compound	symmetry	case	theory	remark	result
PtSnSe4	P2/m	two-dimensional structure, 1 layer	PBE+D3(BJ)	-	average nearest-neighbor distance 2.559 Å; thickness d from the bottommost to the topmost atom 3.040 Å; length of lattice vector a 3.770 Å; lattice constant b 6.514 Å
Hg3Zn3TeS2Se3	P31m	-	hybrid DFT (HSE06)	doubtful: it includes the strain energy of another functional's geometry	ΔE_mix vs. P3m1 HgZnSSe and P3m1 HgZnTeSe 0.239 meV per atom
Si2CGe	R3m	Ge_C^{×} center, 28-atom cell, from the pure elements	DFT (PBE)	-	formation energy E_f -1.01 eV
TaNbN2	Imm2	(100) surface, 5.8 Å film	DFT (r2SCAN)	-	workfunction 4.32 eV